Computed values

| Compound | System | Theory | Remark | Core-level Ga 2p binding-energy shift (relative to its element's mean in the defect-free film) [eV] |
|---|---|---|---|---|
| amorphous 1:1:4 indium-gallium-zinc oxide | Ga atom (with a share of the trapped electrons; neighbours O at 1.86, 1.88 and 1.96 Å; nearest metal Zn at 2.46 Å; 1.83 Å from the defect) at an O vacancy holding one H (charge -1; as H on metal; the missing O was bonded to 1 Ga and 2 Zn; nearest metals Zn at 1.4 Å, Ga at 1.8 Å, Zn at 2.0 Å, Zn at 3.4 Å and In at 3.6 Å) | HSE06 ΔSCF on r²SCAN geometries | not checked against measurements; a learned potential made the glass; it may ionize in a larger cell; metals trap two of the electrons, and in HSE06 such forms are almost never as stable as charge +1; without the cell's charged background, about 0.2 eV higher per unit of positive charge | -1.36 |
| amorphous 2:1:2 indium-gallium-zinc oxide | Ga atom (neighbours O at 1.83, 1.87 and 1.88 Å; H at 1.58 Å; nearest metal In at 3.04 Å; 1.58 Å from the defect) at an O vacancy holding one H (charge -1; as H on metal; the missing O was bonded to 1 Ga and 3 Zn; nearest metals Zn at 1.7 Å, Ga at 2.1 Å, Zn at 2.5 Å, Zn at 2.8 Å and In at 2.8 Å) | LAK ΔSCF on r²SCAN geometries | not checked against measurements; a learned potential made the glass; it may ionize in a larger cell; metals trap two of the electrons, and in HSE06 such forms are almost never as stable as charge +1; without the cell's charged background, about 0.2 eV higher per unit of positive charge | -0.29 |